Computed values

the reaction Al(CH3O)Cl2* → AlCl2* + CH3O* on Al-terminated Al3Ta(110); RPBE//rev-vdW-DF2 (remark: this method puts whole depositions too far uphill); reaction energy (each species adsorbed separately) 0.74 eV
adsorbed cyclo-CH2CH2CH2CH2CH2CH2CH2CH on the (211) surface of iridium; r2SCAN+rVV10//rev-vdW-DF2 (remark: the same calculation in rev-vdW-DF2 missed its lab check); formation energy (against CH4(g) and H2(g)) 4.97 eV